Simulation summary

| Formula | Case | Method | Lowest Wiberg bond order from Sn to F | Highest Wiberg bond order from Sn to F | Wiberg bond order from Sn to hydroxide | Wiberg bond order from Sn to water |
|---|---|---|---|---|---|---|
| neutral complex [SnF3(OH)(H2O)2] in water | octahedral, S = 0 | ωB97M-V/SMD//B3LYP-D4 with no outer waters | 0.48 | 0.50 | 0.66 | 0.32 |